Formula & Symmetry & Method & Result \\
\hline
La$_{6}$Pt$_{3}$Ag & P2$_{1}$/m & r²SCAN & per-atom electron population of the occupied Ag(4d) states 9.7; occupied Ag 4d band center relative to the Fermi level -5.26 eV \\
NaCuGa$_{2}$Se$_{4}$ & I$\bar{4}$ & r²SCAN & per-atom electron population of the occupied Cu(3d) states 9.8; occupied Cu 3d band centre relative to the VBM -1.24 eV; per-atom electron population of the occupied Ga(4s) states 1.0; occupied Ga 4s band centre relative to the VBM -7.48 eV; per-atom electron population of the occupied Ga(4p) states 1.7; per-atom electron population of the occupied Se(4p) states 4.7 \\
C$_{23}$H$_{28}$N$_{2}$O$_{5}$ & C2 & r²SCAN+rVV10 & per-atom electron population of the occupied N(2p) states 3.9; occupied N 2p band centre relative to the VBM -5.01 eV \\
IrPd2Pt & P4mm & r²SCAN & per-atom electron population of the occupied Ir(5d) states 7.8; occupied Ir 5d band center relative to the Fermi level -3.44 eV; per-atom electron population of the occupied Pd(4d) states 9.2; occupied Pd 4d band center relative to the Fermi level -2.85 eV; per-atom electron population of the occupied Pt(5d) states 8.9; occupied Pt 5d band center relative to the Fermi level -3.76 eV \\
Ca$_{2}$Ag$_{2}$Zn$_{3}$ & C2/m & r²SCAN & per-atom electron population of the occupied Ag(4d) states 9.9; occupied Ag 4d band center relative to the Fermi level -5.21 eV; per-atom electron population of the occupied Zn(3d) states 10; occupied Zn 3d band center relative to the Fermi level -7.44 eV \\
CoGa$_{2}$TeO$_{6}$ & C2/c & r²SCAN+U & per-atom electron population of the occupied Te(5s) states 1.5; occupied Te 5s band centre relative to the VBM -8.62 eV; per-atom electron population of the occupied Te(5p) states 1.8; occupied Te 5p band centre relative to the VBM -4.98 eV; per-atom electron population of the occupied O(2p) states 5.0; occupied O 2p band centre relative to the VBM -3.26 eV \\
AgRhSnS$_{4}$ & Imma & r²SCAN & per-atom electron population of the occupied Ag(4d) states 9.8; occupied Ag 4d band centre relative to the VBM -3.36 eV; per-atom electron population of the occupied Rh(4d) states 7.8; occupied Rh 4d band centre relative to the VBM -2.65 eV; per-atom electron population of the occupied Sn(5s) states 1.3; occupied Sn 5s band centre relative to the VBM -7.83 eV \\
BiPd$_{2}$F$_{8}$ & C2/m & r²SCAN+rVV10 & per-atom electron population of the occupied F(2p) states 5.6; occupied F 2p band center relative to the Fermi level -4.76 eV \\
Zr3AlGe5 & Amm2 & r²SCAN & per-atom electron population of the occupied Zr(4d) states 3.3; occupied Zr 4d band center relative to the Fermi level -2.44 eV; per-atom electron population of the occupied Al(3p) states 2.0; occupied Al 3p band center relative to the Fermi level -3.75 eV; per-atom electron population of the occupied Ge(4s) states 1.3; occupied Ge 4s band center relative to the Fermi level -8.80 eV \\
Ni4Cu3Zn2 & C2/m & r²SCAN & per-atom electron population of the occupied Ni(3d) states 9.0; occupied Ni 3d band center relative to the Fermi level -1.56 eV; per-atom electron population of the occupied Cu(3d) states 9.8; occupied Cu 3d band center relative to the Fermi level -3.15 eV; per-atom electron population of the occupied Zn(3d) states 10; occupied Zn 3d band center relative to the Fermi level -7.42 eV \\
Mn$_{2}$In$_{2}$O$_{7}$ & Fd$\bar{3}$m & r²SCAN+U & per-atom electron population of the occupied Mn(3d) states 4.7; occupied Mn 3d band centre relative to the VBM -3.75 eV; per-atom electron population of the occupied In(5s) states 0.5; occupied In 5s band centre relative to the VBM -5.28 eV; per-atom electron population of the occupied In(5p) states 0.7; occupied In 5p band centre relative to the VBM -3.64 eV \\
Fe$_{2}$PtCu & P4/mmm & r²SCAN & per-atom electron population of the occupied Fe(3d) states 6.6; occupied Fe 3d band center relative to the Fermi level -3.04 eV; per-atom electron population of the occupied Pt(5d) states 9.1; occupied Pt 5d band center relative to the Fermi level -4.02 eV; per-atom electron population of the occupied Cu(3d) states 9.7; occupied Cu 3d band center relative to the Fermi level -3.19 eV \\